According to rev-vdW-DF2, Cu$_{2}$ZnSnSe$_{3}$S [P1] has a mixing enthalpy with respect to I-4 Cu$_{2}$ZnSnS$_{4}$ and I-4 Cu$_{2}$ZnSnSe$_{4}$ of 2.553 meV per atom.